DFT results

At the r2SCAN level, WMo$_{2}$N$_{3}$ in Cmc2$_{1}$, #36 (at 10 GPa) shows a maximum distance from N to its first-shell neighbors of 2.178 angstrom and a ΔV/V$_{0}$ of -2.492 %. According to PBE, Hf2Si3CGe4 in R3m has an E$_{f}$ of 0.24 eV/atom.